Calculations on interstitial O at the asymmetric 31° grain boundary (-5 -3 4)/(-3 2 1) in θ-CuAl2 (site ranked 1 of 88 from the most stable by a learned potential, 0.91 solute atoms per nm²) with r²SCAN (remark: not checked against measurements) yield a segregation energy relative to the most stable site in bulk CuAl$_2$ (negative if bound) of -0.32 eV.